r²SCAN+rVV10 predicts that the reaction O-H* + MoOCl4 → O-MoOCl3* + HCl on aminated monoclinic HfO2(001), with 3.8 bridging NH2 and 3.8 bridging OH per nm² (1.06 nm² cell) (remark: not checked against measurements; the slab has a lower form) has a reaction energy to the fully separated products, referenced to the separated reactants of -0.33 eV. rev-vdW-DF2//r²SCAN+rVV10 predicts that the reaction Mo(CO)6 → Mo(CO)5* + CO* at a full inhibitor layer of acetylacetone (enol) (bound by Hacac → C5H7O2* + ½ H2; 3.4 per nm²) on bare TiN(100) (1.78 nm² cell) (remark: not checked against measurements; its electronic state is in doubt) has an activation energy E_a referenced to the adsorbed state of 1.76 eV. transition-state theory on optB88-vdW//r²SCAN+rVV10 predicts that the reaction Mo(NtBu)2(NMe2)2 → Mo(NtBu)2(NMe2)* + NMe2* (Mo(NtBu)2(NMe2)2 = bis(tert-butylimido)bis(dimethylamido)molybdenum) at a full inhibitor layer of aniline (bound by aniline → C6H6N* + ½ H2; 2.7 per nm²), less one molecule per cell, on bare tungsten(110) (1.48 nm² cell, gas at 10 Pa) (remark: not checked against measurements; an unconfirmed saddle; the product can fall back, so it assumes a further step that takes 1 s; with estimated vibrations) has a log10 of the site-normalized net reaction rate in s⁻¹ at 150 °C, with competing channels neglected of -4.2, a log10 of the site-normalized net reaction rate in s⁻¹ at 250 °C, with competing channels neglected of -6.3 and a log10 of the site-normalized net reaction rate in s⁻¹ at 350 °C, with competing channels neglected of -8.4. r²SCAN+rVV10 predicts that the reaction Si-H* + RuO4 → Si-(RuO4·H)* on SiO2(101) in the α-cristobalite phase functionalized with Si-H groups at 4.9 nm⁻² (1.63 nm² cell) (remark: this method missed its lab check on barriers) has a saddle-point energy relative to the isolated reactants of 0.12 eV.